{"formula": "Nb₃MoRu", "sg": "Cmcm, #63", "xc": "PET-OMat-S (machine-learned potential)", "bulk modulus [GPa]": 215}
{"formula": "MnZn₆Ga₆", "sg": "C2/m, #12", "xc": "r2SCAN meta-GGA", "volume [Å³ per atom]": 16}